{"formula": "As₃Ga₇N₃Sb", "sg": "R3, No. 146", "xc": "r2SCAN", "enthalpy of formation [eV atom⁻¹]": -0.26}
{"formula": "AlCa₂Ga₃Mg₁₀", "sg": "C2, No. 5", "xc": "r2SCAN", "enthalpy of formation [eV atom⁻¹]": -0.17}
{"formula": "GaIn₃S₂Se₂", "sg": "Cm, No. 8", "xc": "r2SCAN+D3(BJ)", "enthalpy of formation [eV atom⁻¹]": -0.67}
{"formula": "Pd₂Pt₆Si", "sg": "Immm, No. 71", "xc": "r2SCAN", "enthalpy of formation [eV atom⁻¹]": -0.16}
{"formula": "CrV₈", "sg": "I4/mmm, No. 139", "xc": "MACE-MPA-0 (machine-learned potential)", "enthalpy of formation [eV atom⁻¹]": -0.02}
{"formula": "Co₄GeHf₂Si₃", "sg": "Amm2, No. 38", "xc": "r2SCAN", "enthalpy of formation [eV atom⁻¹]": -0.61}
{"formula": "Au3InSbBi", "sg": "P21/m", "xc": "PET-OMAD-S (machine-learned potential)", "remark": "doubtful: it relaxed to a cell whose proportions differ from the given one's by over 8%", "enthalpy of formation [eV atom⁻¹]": -0.07}
{"formula": "Sc4Li3AgSe8", "sg": "I-4", "xc": "HSE06", "enthalpy of formation [eV atom⁻¹]": -1.63}
{"formula": "hexagonal perovskite Ba₅Nb₄O₁₅", "xc": "r2SCAN", "enthalpy of formation [eV atom⁻¹]": -3.21}
{"formula": "Hf₃In₂Pt₁₈Ti", "sg": "I4mm, No. 107", "xc": "PET-OMAD-S (machine-learned potential)", "enthalpy of formation [eV atom⁻¹]": -0.85}
{"formula": "AgAlSTe", "sg": "Cc, No. 9", "xc": "rSCAN", "remark": "doubtful: it includes the strain energy of another functional's geometry", "enthalpy of formation [eV atom⁻¹]": -0.66}
{"formula": "PbSn₃", "sg": "I4̄2d, No. 122", "xc": "PBEsol", "enthalpy of formation [eV atom⁻¹]": 0.02}
{"formula": "AgBaO₆SbSr", "sg": "I4̄, No. 82", "xc": "r2SCAN", "enthalpy of formation [eV atom⁻¹]": -1.90}
{"formula": "Pb8Se3S5", "sg": "P2/m", "xc": "vdW-DF3-opt1", "remark": "doubtful: it includes the strain energy of another functional's geometry", "enthalpy of formation [eV atom⁻¹]": -0.62}
{"formula": "magnesium tantalate", "sg": "C2/m, No. 12", "xc": "r2SCAN", "enthalpy of formation [eV atom⁻¹]": -3.08}
{"formula": "Al₂Nb₂Ti₃", "sg": "R3̄m, No. 166", "xc": "HSE06", "remark": "doubtful: it includes the strain energy of another functional's geometry", "enthalpy of formation [eV atom⁻¹]": -0.26}
{"formula": "Mg₆NiO₈", "sg": "Fm3̄m, No. 225", "xc": "SCAN", "enthalpy of formation [eV atom⁻¹]": -2.72}
{"formula": "Al₄NbRu₅", "sg": "P4/mmm, No. 123", "xc": "r2SCAN+SOC", "remark": "doubtful: it includes the strain energy of another functional's geometry", "enthalpy of formation [eV atom⁻¹]": -0.69}
{"formula": "Rh₃Ti₂", "sg": "I4/mmm, No. 139", "xc": "LDA", "remark": "doubtful: it includes the strain energy of another functional's geometry", "enthalpy of formation [eV atom⁻¹]": -0.67}
{"formula": "Pb₄SeTe₃", "sg": "Cmmm, No. 65", "xc": "SevenNet-0 (machine-learned potential)", "enthalpy of formation [eV atom⁻¹]": -0.47}
{"formula": "BaO₆SnSrTi", "sg": "F4̄3m, No. 216", "xc": "LDA", "remark": "doubtful: it includes the strain energy of another functional's geometry", "enthalpy of formation [eV atom⁻¹]": -3.03}
{"formula": "Ba2Mn2CoNiP4", "sg": "C222", "xc": "MACE-MPA-0 (machine-learned potential)", "enthalpy of formation [eV atom⁻¹]": -0.83}
{"formula": "In₉Rh₂", "sg": "P2₁/c, No. 14", "xc": "r2SCAN", "enthalpy of formation [eV atom⁻¹]": -0.29}
{"formula": "Ca₂MgRh₃", "sg": "P6₃/mmc, No. 194", "xc": "vdW-DF3-opt1", "remark": "doubtful: it includes the strain energy of another functional's geometry", "enthalpy of formation [eV atom⁻¹]": -0.45}